First-principles data

PBEsol + Landauer transport run on grain-boundary Al in bcc Mo (Σ5 (001) twist), taking the place of molybdenum atoms, 1.01 solute atoms per square nanometre (remark: the same calculation in r2SCAN missed its lab check on pure metals' clean boundaries; may not be converged) finished: impurity-induced excess boundary resistance (resistance × area) = 0.020 fΩ m², specific resistance (resistance × area) = 1.09 fΩ m², average reflection probability R = 58.1 %, area-normalised Landauer conductance, G/A = 0.5328 ×10¹⁵ S/m²